Computed values

formula & symmetry & method & result & experiment \\
\hline
CuCoS2 & R-3m & PBEsol & density 4.988 g/cm³; mean distance to the nearest neighbour 2.158 Å; lattice constant a 3.317 Å; lattice constant c 19.56 Å; mean distance from the Co site to its 6 nearest neighbours 2.220 Å & - \\
stannite Cu2SiTe4Zn & I-42m & r2SCAN & density 5.706 g/cm³; mean distance to the nearest neighbour 2.570 Å; lattice constant a 5.978 Å; lattice constant c 11.90 Å; mean distance from the Zn site to its 4 nearest neighbours 2.673 Å & density = 5.77 g/cm³ (stannite, 300 K, X-ray), a = 5.972, c = 11.797 Å (stannite, 300 K) \\
Pt2SSe3 & P2_1/m & r2SCAN+D3(BJ) & density 8.894 g/cm³; mean distance to the nearest neighbour 2.468 Å; lattice constant a 8.241 Å; lattice constant b 3.681 Å; lattice constant c 8.270 Å; β of the conventional cell 101.1 ° & - \\
defect chalcopyrite cadmium indium selenide & - & r2SCAN & density 5.309 g/cm³; mean distance to the nearest neighbour 2.616 Å; lattice constant a 5.942 Å; lattice constant c 11.66 Å; mean distance from the Cd site to its 4 nearest neighbours 2.668 Å & density = 5.54 g/cm³ (β), a = 5.81 Å (β, 300 K) \\